RbCuMoS4 (I-4)
functional: HSE06
calculated Eg^dir: 2.49 eV

Mn3Ba2Li3As5 (I-4m2)
functional: r2SCAN
largest atomic magnetic moment: 4.13 Bohr magnetons
saturation magnetization: 0.53 T
absolute value of the spin polarization at EF: 100 %
energy advantage of parallel spin alignment over the best alternative arrangement: 4.7 meV per magnetic atom

CrICl (C2/c)
functional: r2SCAN+U
formation enthalpy: -0.96 eV per atom

Cu3Cs3As2 (R-3m)
functional: HSE06
calculated band gap: 2.05 eV